DFT results

rev-vdW-DF2 run on the reaction Mo(OH)Cl4* + H* → MoCl4* + H2O* on Si-terminated tetragonal MoSi2(112) (remark: the surface itself rearranges; the saddle is only one stage's, and another may be higher; DFT didn't follow the whole path) finished: transition-state Mo–O bond length for the bond being broken = 2.03 Å, O-H bond length in the transition state (forming bond) = 1.45 Å, magnitude of the imaginary vibrational wavenumber at the saddle point, slab kept rigid = 1036 cm^-1, q_ads(TS), net Bader charge = -1.67 e, zero-point energy correction to the forward activation energy = -0.08 eV
CCSD(T)//ωB97X-D3(BJ) run on gas-phase dissociative electron attachment e⁻ + LaMe2 → LaMe + CH3⁻ (remark: not checked against measurements) finished: thermochemical threshold at 0 K = 2.34 eV
scalar-relativistic MP2 run on free pair of neutral sodium and tantalum atoms, lowest state found, E(AB) − E(A) − E(B) (remark: not checked against measurements) finished: interaction potential at an internuclear distance of 0.25 Å = 7658.6 eV, interaction potential at an internuclear distance of 0.3 Å = 4891.9 eV, interaction potential at an internuclear distance of 0.35 Å = 3241.1 eV, interaction potential at an internuclear distance of 0.4 Å = 2238.9 eV, interaction potential at an internuclear distance of 0.45 Å = 1596.7 eV, interaction potential at an internuclear distance of 0.5 Å = 1160.3 eV
LAK on r²SCAN geometries run on amorphous In-Ga oxide (In:Ga = 2:1), H atom (neighbours In at 2.12 Å (which has 6 O); nearest O at 1.87 and 2.76 Å) with the most spin in its sphere at interstitial H (charge 0; as H on metal; nearest metals In at 2.1 Å, Ga at 2.7 Å, In at 2.8 Å, In at 3.2 Å and Ga at 3.2 Å) (remark: a learned potential made the glass; the structure isn't a minimum in HSE06; this form is never the stable one in HSE06) finished: ¹H isotropic hyperfine parameter a = 994 MHz, smallest-magnitude principal value of the ¹H hyperfine tensor = 988 MHz, principal ¹H hyperfine coupling constant of intermediate magnitude = 993 MHz, principal value of A(¹H) with the largest magnitude = 999 MHz